CdMnO2 (R-3m), Bi(Mn) center, 1/7 substitution
functional: DFT-LDA
remark: not the ground state
density of states within about 0.4 eV of the Fermi energy: 0.109 states/eV per atom
degree of spin polarisation around E_F: -10.80 %
total magnetization of the cell: 29.73 μB
largest local spin magnetic moment μ_spin: 4.690 μB

InGaSe2 (P4/mmm), Sb(Se) center (next to 2 Ga and 4 In), 1/16 substitution
functional: DFT (PBEsol)
density of states within about 0.4 eV of the Fermi energy: 0.359 states/eV per atom

Fe2CoNi (P4/mmm), Li(Ni) center, 25% Li-doped
functional: PW91
density of states within about 0.4 eV of the Fermi energy: 0.942 states/eV per atom
degree of spin polarisation around E_F: -68.26 %
total magnetization of the cell: 30.51 μB
largest local spin magnetic moment μ_spin: 2.648 μB

TiIr2NbO8 (Cmmm), N substituting for O (next to 2 Ir and 1 Ti), 1 in 16
functional: DFT (r2SCAN)
density of states within about 0.4 eV of the Fermi energy: 0.231 states/eV per atom

BaMg4Si3 (P4/mmm), neutral H interstitial, 32-atom cell
functional: vdW-DF
density of states within about 0.4 eV of the Fermi energy: 0.176 states/eV per atom

Fe2O3 (R-3c)
functional: DFT (PBEsol)
density of states within about 0.4 eV of the Fermi energy: 0.743 states/eV per atom
degree of spin polarisation around E_F: -78.68 %
largest local spin magnetic moment μ_spin: 0.854 μB
measured: Fe2O3 (α, corundum, R-3c): ordered moment = 5 μB (for Fe, approximate, neutron diffraction)

Nb3CN2 (P-6m2), V(N)[0] center, calculated in a cell of 24 atoms
functional: DFT (r2SCAN)
density of states within about 0.4 eV of the Fermi energy: 0.349 states/eV per atom

MoAlB MAB phase (Cmcm), Mo(Al)[0] center, calculated in a cell of 30 atoms
functional: DFT (r2SCAN)
density of states within about 0.4 eV of the Fermi energy: 0.340 states/eV per atom

AgAl (P3m1), neutral H interstitial, 32-atom cell
functional: revTPSS
density of states within about 0.4 eV of the Fermi energy: 0.329 states/eV per atom

Ta4BC (I422)
functional: TPSS
density of states within about 0.4 eV of the Fermi energy: 0.430 states/eV per atom

Ta6CN2 (P-31m)
functional: DFT (r2SCAN)
density of states within about 0.4 eV of the Fermi energy: 0.307 states/eV per atom

NbTiN2 (P3m1), C(N) center (next to 1 Nb and 3 Ti), 25% C-doped
functional: DFT (r2SCAN)
density of states within about 0.4 eV of the Fermi energy: 0.621 states/eV per atom

BaAl4 (I4/mmm), Ga(Al) center (5-fold site), +1.5% (001) epitaxial strain, dopant fraction 1/20
functional: DFT (PBE)
density of states within about 0.4 eV of the Fermi energy: 0.287 states/eV per atom

PdNi7Ge4Si4 (Pm), Pb(Ge) center (next to 6 Ni and 2 Si), 25% Pb-doped
functional: AM05
density of states within about 0.4 eV of the Fermi energy: 0.338 states/eV per atom

HfTiSi4 (C2/m), Al(Si) center (next to 3 Hf, 4 Si and 1 Ti), 6.25% Al-doped
functional: DFT (r2SCAN)
density of states within about 0.4 eV of the Fermi energy: 0.226 states/eV per atom

MnFePdSi (F-43m), Pt(Pd) center, 12.5% Pt-doped
functional: WC
density of states within about 0.4 eV of the Fermi energy: 0.451 states/eV per atom
degree of spin polarisation around E_F: 45.94 %
total magnetization of the cell: 39.74 μB
largest local spin magnetic moment μ_spin: 3.292 μB

IrPt4 (I4/m)
functional: revPBE
density of states within about 0.4 eV of the Fermi energy: 1.459 states/eV per atom

HfWN2 (P3), neutral W vacancy (6-fold site), 36-atom cell
functional: DFT (PBE)
density of states within about 0.4 eV of the Fermi energy: 0.249 states/eV per atom

Si5C3Ge2 (Cm), Al(Si) center (site 2 of 5), 1/15 substitution
functional: TPSS
density of states within about 0.4 eV of the Fermi energy: 0.179 states/eV per atom

CaAg (Cmcm)
functional: r2SCAN+D3(BJ)
density of states within about 0.4 eV of the Fermi energy: 0.523 states/eV per atom

GaBNSb (R3m)
functional: DFT-LDA
density of states within about 0.4 eV of the Fermi energy: 0.124 states/eV per atom

Mo3Fe3Al2C2 (P-4m2)
functional: DFT (r2SCAN)
density of states within about 0.4 eV of the Fermi energy: 0.691 states/eV per atom
degree of spin polarisation around E_F: -26.86 %
largest local spin magnetic moment μ_spin: 2.276 μB

Zr2VW3Si3 (Amm2)
functional: LAK
density of states within about 0.4 eV of the Fermi energy: 0.642 states/eV per atom

V3Co (Pm-3n), Va(Co)[0] center, calculated in a cell of 32 atoms
functional: DFT (PBEsol)
density of states within about 0.4 eV of the Fermi energy: 1.091 states/eV per atom